{"formula": "baddeleyite-type HfO₂", "case": "Li replacing Hf (Li_Hf), defect charge of -3", "xc": "DFT (r2SCAN)", "separation between lithium and its 7th closest neighboring oxygen atom [angstrom]": 2.57}
{"formula": "rock-salt MgO", "case": "Li replacing Mg (Li_Mg), defect charge of -1", "xc": "hybrid DFT (HSE06)", "d(Li–O) for the 6 closest O atoms [angstrom]": 2.15, "force constant k of the Li–O stretch (6 nearest O atoms) [eV/Å²]": -0.7}